r2SCAN gives Mo substituting for Cu in CuAlTe2 (I-42d) (1 in 8) (remark: doubtful: a missing or small moment may come from starting with too little spin, or none) a substitutional energy of 3.77 eV.
HSE06 gives the cesium zinc arsenide CsZn4As3 (P4/mmm) a calculated largest spacing between adjacent energy levels near the Fermi level of 0.609 eV and a calculated E_gap (HOMO-LUMO) of 0.609 eV.